Calculated properties

Y2ScN3(0 1 0) surface (space group No. 71), thickness t = 4.8 Å
functional: HSE06 hybrid DFT
surface energy: 1.02 J/m²

K2UO4(0 0 1) surface (space group No. 139), thickness t = 19.8 Å
functional: MACE-MPA-0 (machine-learned potential)
surface energy: 0.16 J/m²

Pd5Ni(10-10) surface (space group No. 155), thickness t = 4.0 Å
functional: GAM
remark: doubtful: it includes the strain energy of another functional's geometry
surface energy: 1.37 J/m²

TiTaIr2(1 1 0) surface (space group No. 123), thickness t = 6.1 Å
functional: r2SCAN meta-GGA
surface energy: 2.69 J/m²

GaAlAsSb (space group R3m), (11-20) surface, 10.4 Å film
functional: r2SCAN meta-GGA
surface energy: 0.60 J/m²

SrIn2I4(1 1 0) surface (space group No. 12), thickness t = 13.3 Å
functional: rev-vdW-DF2
remark: doubtful: it includes the strain energy of another functional's geometry
surface energy: 0.23 J/m²

CaIrGa3(1 0 0) surface (space group No. 107), thickness t = 8.4 Å
functional: r²SCAN-L
remark: doubtful: it includes the strain energy of another functional's geometry
surface energy: 0.90 J/m²

K2Mg2Si2O7(10-10) surface (space group No. 162), thickness t = 8.8 Å
functional: HSE06 hybrid DFT
surface energy: 0.69 J/m²

TaVGe(0 1 0) surface (space group No. 62), thickness t = 6.8 Å
functional: HSE06 hybrid DFT
remark: doubtful: it includes the strain energy of another functional's geometry
surface energy: 2.79 J/m²

Co4PtNi4(1 1 0) surface (space group No. 139), thickness t = 10.6 Å
functional: DFT (PBEsol)
surface energy: 2.99 J/m²

ZrNiGe(0 0 1) surface (space group No. 62), thickness t = 3.6 Å
functional: DFT (PBEsol)
surface energy: 2.24 J/m²

Sc3Rh2Ag(1 1 0) surface (space group No. 123), thickness t = 6.8 Å
functional: PET-OMat-S (machine-learned potential)
surface energy: 1.26 J/m²

BaMgAg(1 0 0) surface (space group No. 139), thickness t = 11.8 Å
functional: r²SCAN+SOC
surface energy: 0.56 J/m²

V6W5Mo(0 0 1) surface (space group No. 71), thickness t = 19.3 Å
functional: BEEF-vdW
remark: doubtful: it includes the strain energy of another functional's geometry
surface energy: 3.03 J/m²

Fe3Co2Pt(10-10) surface (space group No. 164), thickness t = 7.0 Å
functional: HSE06 hybrid DFT
remark: doubtful: it includes the strain energy of another functional's geometry
surface energy: 2.23 J/m²

Ti6WO12(10-11) surface (space group No. 148), thickness t = 11.3 Å
functional: r²SCAN+D3(BJ)
remark: doubtful: it includes the strain energy of another functional's geometry
surface energy: 1.35 J/m²

Co3Ni(1 1 1) surface (space group No. 221), thickness t = 8.0 Å
functional: mBEEF
remark: doubtful: it includes the strain energy of another functional's geometry
surface energy: 2.28 J/m²

Sc8RuCu2(1 1 0) surface (space group No. 12), thickness t = 13.4 Å
functional: r2SCAN meta-GGA
surface energy: 1.58 J/m²

KNaC2(0 1 0) surface (space group No. 62), thickness t = 5.4 Å
functional: DFT (PBEsol)
surface energy: 0.39 J/m²

Zr2MoGe6(0 0 1) surface (space group No. 21), thickness t = 20.6 Å
functional: r2SCAN meta-GGA
surface energy: 1.48 J/m²

PtIn5(1 0 0) surface (space group No. 11), thickness t = 12.5 Å
functional: BEEF-vdW
remark: doubtful: it includes the strain energy of another functional's geometry
surface energy: 0.43 J/m²

AgCu2Al4(1 0 0) surface (space group No. 107), thickness t = 5.5 Å
functional: DFT (PBEsol)
remark: doubtful: the cells may differ in a second way, such as a distortion that only some of them made, so their differences needn't come from the stated change
surface energy: 1.28 J/m²

ScZr2Ni2 (space group P4/mbm), (100) surface, 10.9 Å film
functional: MACE-MPA-0 (machine-learned potential)
surface energy: 1.51 J/m²

Zr5FePt2 (space group Pbam), (100) surface, 10.7 Å film
functional: r²SCAN+rVV10
surface energy: 1.77 J/m²

V2WSi2 (space group P4/mbm), (100) surface, 12.9 Å film
functional: PET-OMAD-S (machine-learned potential)
surface energy: 2.60 J/m²

pyrite-type LiO2(0 0 1) surface, thickness t = 9.6 Å
functional: r²SCAN+rVV10
remark: doubtful: it includes the strain energy of another functional's geometry
surface energy: -0.10 J/m²

ScHfCo2(1 1 0) surface (space group No. 123), thickness t = 4.4 Å
functional: HISS
remark: doubtful: it includes the strain energy of another functional's geometry
surface energy: 2.20 J/m²

Co2Pd2Ni3(1 0 0) surface (space group No. 44), thickness t = 3.9 Å
functional: DFT (PBEsol)
surface energy: 2.40 J/m²

Pt2Au (space group P-3m1), (0001) surface, 20.9 Å film
functional: PET-OMat-S (machine-learned potential)
surface energy: 1.33 J/m²

KCoCl3(10-10) surface (space group No. 194), thickness t = 17.7 Å
functional: DFT (PBEsol)
surface energy: 0.10 J/m²

TiMnAl2 (space group P4/mmm), (110) surface, 7.8 Å film
functional: DFT (PBEsol)
remark: doubtful
surface energy: 1.98 J/m²

Fe3Al(10-10) surface (space group No. 194), thickness t = 8.8 Å
functional: MEAM (force field)
surface energy: 1.94 J/m²